compound  space group  theory  remark  formation energy referenced to the I4/mcm phases of InGaTe<sub>2</sub> and InGaS<sub>2</sub> [meV per atom]
InGaTeS  Ima2, #46  optB88-vdW  doubtful: the cell and its end members may not have kept one structure  27.88
In<sub>2</sub>Ga<sub>2</sub>Te<sub>3</sub>S  Fmm2, #42  DFT (PBEsol)  doubtful: the cell and its end members may not have kept one structure  17.49